Simulation summary

HSE06 hybrid DFT run on aluminum nitride (AlN), complex of Ti incorporated on the Al sublattice and Hf incorporated on the Al sublattice, charge 0, spin 1, about C1 symmetry, nucleus: N with 2 Al at 1.82 to 1.85 Å, 1 Hf at 2.02 Å and 1 Ti at 2.02 Å, 2.02 Å from the atom with the most spin finished: smallest-magnitude principal value of the ¹⁴N hyperfine tensor = -0.49 MHz, ¹⁴N principal hyperfine coupling constant (middle by magnitude) = -1.97 MHz, A(¹⁴N) principal value (largest in magnitude) = -4.09 MHz, core-polarization correction to the ¹⁴N Fermi-contact hyperfine coupling = -0.45 MHz
r²SCAN+rVV10 run on hydroxylated α-Al2O3(0001), with 15.3 bridging OH per nm², band of the bend of OH bonded to three Al (the lower in wavenumber of 2 such; one mode per cell) at the reacting site after the step O-SiMe3* + Al2Me6 → O-Al2Me5* + SiMe4 (earlier: SiMe3(NMe2) binds at O-H and loses NMe2 as HNMe2), 1.4 nm² cell (remark: such values missed their lab check in r2SCAN+rVV10; the product may have lower forms; less sure, as it couples to atoms that were held) finished: vibrational frequency in the harmonic approximation = 852 1/cm